Calculated properties

Task: estimate the r2SCAN result for a-Zr₀.₆La₀.₄O₁.₈ on 4H-SiC (remark: a learned potential made the glass).
Answer: insulator density 5.689 g/cm³ and insulator's optical permittivity 4.387